{"compound": "C2H4O2SSe", "space_group": "Pc", "system": "external pressure of 6 GPa", "method": "HSE06+D3(BJ)", "average electron effective mass [m_e]": 0.78}
{"compound": "ZrMgF6", "space_group": "P4/mmm", "system": "+1.6% equibiaxial strain in (001)", "method": "PBE0", "calculated E_g [eV]": 2.59}
{"compound": "PtRu2Ti3", "space_group": "P4/mmm", "method": "MACE-MPA-0 (machine-learned potential)", "ΔE_f [eV atom⁻¹]": -0.76}
{"compound": "SnS2", "space_group": "P-6m2", "system": "cell parameters taken from MoS2", "measured": "unstrained SnS2 (P-3m1): refractive index 2.16 (along c)", "method": "rev-vdW-DF2", "reflectivity R(λ = 589 nm) [%]": 16.23, "refractive index at a wavelength of 589 nm": 1.933, "imaginary part of the refractive index at 589 nm": 0.792, "refractive index at a wavelength of 193 nm": 1.797, "imaginary part of the refractive index at 193 nm": 2.294}